Calculations on the (100) surface of WV2O6 in P42/mnm (7.0 Å film) with HSE12s (remark: doubtful: the run may have ended in a false, metastable or unconverged electronic or spin state) yield a theoretical band gap of 0.62 eV.